Crystal  Symmetry  System  Method  Remark  Result
GeFBr  C2/m  -  rev-vdW-DF2  -  harmonic mean of the directional hole effective masses 0.881 mₑ
C3H9ClSi  P21/m  +5.4% shear strain between [001] and [010]  MGGAC  doubtful  harmonic mean of the directional hole effective masses 2.421 mₑ
BaSrH2Br4  P1  P1 order with 50% unlike pairs  PBEsol  -  computed energy band gap 4.53 eV
Ba3Be3As2PH3  R3  -  HSE06  -  computed energy band gap 2.11 eV
TiCoNi2  P4/mmm  -  PBEsol  -  polycrystalline longitudinal sound velocity 6.655 km s⁻¹; polycrystalline transverse sound velocity 3.691 km s⁻¹; Debye temperature ΘD from the average sound velocity 547.9 K
Ti2GaN MAX phase  -  uniaxial strain ε = +0.75% along [0001]  PBEsol+DMFT  -  long-time d-shell moment in the paramagnet (maximum over sites) 0.070 Bohr magnetons; largest instantaneous d-shell moment m_inst 1.549 Bohr magnetons; quasiparticle mass enhancement factor m*/mb 1.176
Na5CuN2  I4/mmm  at 2 GPa  r²SCAN  -  atomic volume 21.7 Å3/atom
InSe  I4/mmm  (001) biaxial strain, ε∥ = +1%, ε⊥ = 0  r²SCAN  -  N(E) within ~0.2 eV of EF 0.044 states/eV per atom; E_strain 1.701 meV atom⁻¹; average in-plane normal stress (+ tensile, − compressive) 1.183 GPa
C2H12Ga2N2  P2_1/c  pressure: 0.5 GPa  HSE06+D3  -  computed energy band gap 6.04 eV
Cs2SrTe2  Ibam  -  PBEsol  -  formation enthalpy -1.22 eV atom⁻¹
KS3  C2  -  B1WC  -  computed energy band gap 2.78 eV
LiLuNiPb  F-43m  +1.5% biaxial strain parallel to (001)  MS-B86bl  -  E_strain 3.226 meV atom⁻¹; average in-plane normal stress (+ tensile, − compressive) 2.350 GPa
HfS3  P21/m  +3% uniaxial strain along [100]  TASK  -  harmonic mean of the directional hole effective masses 0.844 mₑ
Sn5Ge10Pb  P3m1  (0001) biaxial strain, ε∥ = +2%, ε⊥ = 0  PBEsol  doubtful  E_strain 8.050 meV atom⁻¹
Ti2ZrMoTe8  P2/m  -  rVV10  -  atomic volume 28.4 Å3/atom
Ag2CaSiS4  Pmn2_1  -  r²SCAN  -  optical transition energy (median) 6.326 eV